Simulation summary

crystal; space group; theory; modulus of elasticity in shear [GPa]; modulus of elasticity [GPa]
CuFeRh2O5; P-6m2; r²SCAN+U; 59; 160